crystal; space group; system; method; remark; result
α-quartz SiO2; P3221, trigonal; As–H complex (As_Si–H_i), charge 0, atom: Si with 4 O at 1.60 to 1.63 Å, 2.2 Å from the defect; HSE06 ΔSCF on r2SCAN geometries; "such values missed their lab check; the frozen core may make Si's shifts 10 to 20% too large"; core-level Si 2p binding-energy shift (relative to the perfect crystal) -0.51 eV
Al-terminated θ-CuAl2(100) under a thin melt-quenched Al2O3 layer; -; layer of 52 atoms per nm², mean of 2 samples, cut with its top layer 1.09 Å above the next (Al) layer, 115 Å² surface cell; r2SCAN + Boltzmann transport; "this method missed its lab check on pure metals; a learned potential made the layer; the bare face reconstructs in this cell"; "diffuseness 1 - p of electron scattering (share of drift momentum lost, 0 if specular) 0.724; added resistivity times thickness per surface of a thick film (averaged over current directions) 10.56 μΩ cm nm; added resistivity times thickness per surface of a thick film (current along [001]) 9.16 μΩ cm nm; added resistivity times thickness per surface of a thick film (current along [010]) 11.96 μΩ cm nm"
In-Ga-Zn oxide (amorphous, 1:1:2 metal atomic ratio); -; "O vacancy (charge +1; the missing O was bonded to 2 Ga and 1 Zn; nearest metals Ga at 1.7 Å, Ga at 2.2 Å, Ga at 3.1 Å, Zn at 3.3 Å and Zn at 3.4 Å)"; DFT-HSE06; "not checked against measurements; a learned potential made the glass"; energy relative to the mean of the two neighbouring charge states (positive if this form is never stable) 1.10 eV
gas-phase reaction AlHCl2 → AlCl + HCl; -; -; PBE0-D3(BJ); the same calculation in ωB97M-V missed its lab check; "reaction enthalpy at 298 K 213.1 kJ/mol; reaction entropy at 298 K and 1 bar 126 J/(mol K)"
borosilicate glass (BSG) with 4 B atoms per 15 Si atoms (Si30B8O72 cell); -; reaction Si-O + HF → Si-F + H-O of one molecule with one Si-O bond, at one 1.63 Å bond picked for a low transition state, with the attacked Si bonded to 4 O, and the leaving O to 2 Si at an angle of 133° to the bond; PBE0-D3(BJ) on r2SCAN+rVV10 geometries; "not checked against measurements; the glass is a bond-switching model"; energy of the molecule beside the bond before it reacts (relative to the free gas and the empty glass) -0.45 eV
the gas-phase reaction GaMeF2 → GaMeF + F; -; -; ωB97M(2)//PBE0-D3(BJ); not checked against measurements; bond dissociation enthalpy at 298 K 535.2 kJ/mol
CH3C(C)CHC(CH3)CHO(ads) → CH3C(C)CC(CH3)CHO(ads) + H(ads) on the Ru(10-11) surface; -; -; r2SCAN+rVV10//rev-vdW-DF2; not checked against measurements; reaction energy (each species adsorbed separately) -0.35 eV
gas-phase dissociative ionization e⁻ + CuCp(NCMe) → CuCp⁺ + MeCN + 2 e⁻; -; NCMe: acetonitrile; PBE0-D3(BJ)//ωB97X-D3(BJ); not checked against measurements; thermochemical threshold energy at 0 K 9.01 eV